According to PBEsol+DMFT at 600 K, Ba3NiNb2O9 [P-3m1, #164] has a share of the density of states projected onto magnetic ions at the poorer edge of that gap of 0.0 %.
At the PBEsol+DMFT at 600 K level, BaY2NiO5 [Immm] (double counting: following, kelvin: 600) shows a share of the density of states projected onto magnetic ions at the poorer edge of that gap of 0.0 %.
According to PBEsol+DMFT at 600 K, Rb2FeCl4 [I4/mmm, #139] (double counting: following, kelvin: 600) has a share of the density of states projected onto magnetic ions at the poorer edge of that gap of 91 %.
According to PBEsol+DMFT at 600 K, InVCl3 [P63/mmc, #194] (double counting: following, kelvin: 600) has a share of the density of states projected onto magnetic ions at the poorer edge of that gap of 61 %.